DFT results

- (001) orthorhombic yttrium pentaphosphate surface: DFT (r2SCAN) surface energy σ 0.50 J/m²
- (11-21) hexagonal BaAuSi surface in P-6m2: DFT (r2SCAN) surface energy σ 0.80 J/m²